DFT results

a-InGaZnO₄ (cooling rate 270 K/ps), Zn atom (with a share of the trapped electrons; neighbours O at 1.99, 2.12 and 2.15 Å; nearest metal Zn at 2.50 Å; 1.81 Å from the defect) at an O vacancy holding one H (charge -1; as H on metal; the missing O was bonded to 1 In, 1 Ga and 2 Zn; nearest metals Zn at 1.7 Å, Zn at 1.8 Å, Ga at 1.8 Å, In at 2.6 Å and Zn at 3.3 Å) | HSE06 ΔSCF on r2SCAN geometries (remark: not checked against measurements; a learned potential made the glass; it may ionize in a larger cell; metals trap two of the electrons, and in HSE06 such forms are almost never as stable as charge +1; without the cell's charged background, about 0.2 eV higher per unit of positive charge) | Zn 2p binding energy relative to the average for zinc in the defect-free film: -0.20 eV